DFT results

ωB97M-V/SMD//B3LYP-D4 run on second intermediate in the aqueous cleavage of the Ge-Ge bond of GeH(OH)2-GeH3 (a cluster model of germanium) by HF with H3O⁺, 3 further explicit waters, etchant at 1 mol/L, its parts already together, associative path; at this point: with the bond broken and a new group on the center finished: IAO charge on the central Ge atom = 1.58 e, net atomic charge of the leaving Ge from IAO population analysis = -0.33 e, new-bond Ge–F Wiberg index = 0.61
ωB97M-V/SMD//B3LYP-D4 run on the third transition state in the aqueous cleavage of the Ge-Ge bond of GeH2(GeH3)-GeH3 (a cluster model of germanium) by OH⁻, no further explicit waters, etchant at 1 mol/L, associative path; at this point: H transfer finished: IAO charge on the central Ge atom = 0.69 e, net atomic charge of the leaving Ge from IAO population analysis = 0.01 e
ωB97M-V/SMD//B3LYP-D4 run on first transition state in the aqueous cleavage of the Ge-Si bond of GeH(SiH3)2-SiH3 (a cluster model of SiGe) by F⁻ with NH4⁺, 3 further explicit waters, etchant at 1 mol/L, its parts already together, direct path with no adduct; at this point: Ge-F forms, Ge-O forms and Ge-Si breaks finished: IAO charge on the central Ge atom = 0.50 e, net atomic charge of the leaving Si from IAO population analysis = -0.27 e
ωB97M-V/SMD//B3LYP-D4 run on the third transition state in the aqueous cleavage of the Ge-Ge bond of GeH2(OH)-GeH3 (a cluster model of germanium) by NH2O⁻, 3 further explicit waters, etchant at 1 mol/L, associative path; at this point: H transfer finished: IAO charge on the central Ge atom = 1.13 e, net atomic charge of the leaving Ge from IAO population analysis = -0.07 e
ωB97M-V/SMD//B3LYP-D4 run on second intermediate in the aqueous cleavage of the Ge-Ge bond of Ge(OH)3-GeH3 (a cluster model of germanium) by water (helped by NH3), 3 further explicit waters, etchant at 1 mol/L, associative path; at this point: with the bond broken and a new group on the center finished: IAO charge on the central Ge atom = 1.78 e, net atomic charge of the leaving Ge from IAO population analysis = -0.38 e
ωB97M-V/SMD//B3LYP-D4 run on the second intermediate in the aqueous cleavage of the Ge-Ge bond of Ge(OH)2-Ge on an edge of a ten-atom cage cut from germanium and capped with H, as on a (100) face (a cluster model of germanium) by F⁻, 3 further explicit waters, etchant at 1 mol/L, associative path; at this point: with the bond broken and a new group on the center finished: IAO charge on the central Ge atom = 1.38 e, net atomic charge of the leaving Ge from IAO population analysis = -0.39 e, new-bond Ge–F Wiberg index = 0.60
ωB97M-V/SMD//B3LYP-D4 run on the fourth transition state in the aqueous oxidation of the Ge-Si bond of Ge(SiH3)2(OH)-SiH3 (a cluster model of SiGe) by H2O2, 3 further explicit waters, etchant at 1 mol/L, multistep oxidation; at this point: Ge-O forms and O-O breaks finished: IAO charge on the central Ge atom = -0.04 e, net atomic charge of the leaving Si from IAO population analysis = 1.02 e, forming-bond Ge–O Wiberg index = 0.13